{"compound": "antipolar orthorhombic (Pbca) Hf0.5Zr0.5O2 with Ho on 18.8% of the cation sites and compensating vacancies on 4.69% of the O sites", "system": "stress-free, one quasi-random Hf13Zr13Ho6O61 cell", "method": "r2SCAN+rVV10", "remark": "the antipolar phase is strongly distorted; a more distorted form of the stress-free antipolar phase is lower", "mean Ho charge state from Bader partitioning, positive for electron loss [e]": 2.21, "mean Hf charge state from Bader partitioning, positive for electron loss [e]": 2.72, "mean Zr charge state from Bader partitioning, positive for electron loss [e]": 2.69, "mean O charge state from Bader partitioning, positive for electron loss [e]": -1.37}